DFT results

Q: What does HSE give for the (001) surface of Bi5Se8 in F-43m (17.9 Å film)?
A: The calculated energy gap is 0.00 eV.

Task: estimate the GGA-PBEsol result for the neutral arsenic self-interstitial (As_i) in InGa7P7As in No. 8 (32-atom cell) (remark: doubtful: the moment doesn't fit the electron count, so bands are partly filled on this k-mesh).
Answer: total spin moment per cell 0.634 Bohr magnetons and maximum spin magnetic moment on a single atom 0.071 Bohr magnetons

Task: estimate the HSE result for cadmium aluminum telluride (CdAl2Te4) in No. 111.
Answer: calculated width of the largest electronic gap close to E_F 2.212 eV and calculated E_LUMO − E_HOMO 2.212 eV

Task: estimate the PBEsol+U result for half-Heusler ErPtSb.
Answer: magnetization M 1.00 Bohr magnetons per atom

Q: What does HSE give for a neutral vacancy on the zinc sublattice (V_Zn) (site 3 of 3) in iridium zinc germanide (Ir6Zn5Ge) in No. 65 (36-atom cell, from the pure elements) (remark: doubtful: it includes the strain energy of another functional's geometry)?
A: The E_form is 3.06 eV.

Q: What does HSE give for the (10-10) surface of GaAl2As3 in P63mc (3.5 Å film)?
A: The electron affinity (EA) is 3.08 eV.

Q: What does BLYP give for Ti6BP2(10-10) in No. 189 (22.6 Å film)?
A: The calculated energy gap is 0.00 eV.

Task: estimate the optB88-vdW result for a thin film exposing the (110) face of intermetallic ScAu (about 14 Å thick).
Answer: work function φ 3.27 eV

Q: What does r²SCAN give for the (100) surface of Cd4MnS4Se in I-4 (9.2 Å film)?
A: The surface energy γ is 0.69 J/m^2.

Q: What does SCAN+rVV10 give for Bi2I5Br in P1?
A: The formation enthalpy is -0.73 eV atom⁻¹.

Q: What does DFT-LDA give for intermetallic Ca3Cu4Ga4(100) in No. 217 (11.2 Å film)?
A: The work function φ is 4.40 eV.

Q: What does r²SCAN give for magnesium nickel silicide (MgNiSi3) in No. 12?
A: The density of states N(E) averaged over approximately E_F ± 0.4 eV is 0.230 states/eV per atom.